Formula	Case	Functional	Remark	Result
[HgBr(H$_{2}$O)$_{4}$]⁺ cation in water	distorted square pyramidal, singlet	ωB97M-V/SMD//B3LYP-D4 with no outer waters	-	IAO-derived charge on the mercury atom 1.37 e; bromine ligand partial charge from intrinsic atomic orbital analysis -0.61 e; mean IAO fragment charge per aquo ligand 0.06 e; IAO charge on the most positive H 0.439 e
[Hg(C$_{2}$H$_{3}$N$_{3}$)$_{2}$(H$_{2}$O)$_{3}$]2+ (solvent: water)	distorted square pyramidal, singlet, ligand bound by 2 ring N, protonated at ring N ×2; ligand, in any protonation state: 1,2,4-triazole	ωB97M-V/SMD//B3LYP-D4 with no outer waters	a structure keeps a stray imaginary mode	IAO-derived charge on the mercury atom 1.42 e; mean intrinsic atomic orbital charge per 1,2,4-triazole ligand 0.27 e; mean IAO fragment charge per aquo ligand 0.01 e; IAO charge on the most positive H 0.424 e